Computed values

1. pristine Ru(0001), C atom (in C8H10ORu; bonded to 2 H, C and Ru) of reacted RuCpEt(CO)2 (split into C8H10ORu (on Ru) and CO (on Ru)), surface concentration Γ = 0.99 nm⁻²: PBEsol ΔSCF on r²SCAN+rVV10 geometries (remark: its lab check passed, but had no case like this; other products may be lower) BE(C 1s) relative to the Fermi edge with single-line experimental calibration 283.46 eV